Calculations on tetragonal Na₂TaNbO₆ (P4/m) with optB88-vdW (remark: doubtful: it includes the strain energy of another functional's geometry) yield a NaTaO₃–NaNbO₃ mixing energy (P4/mbm endmembers as reference) of 0.169 meV/atom.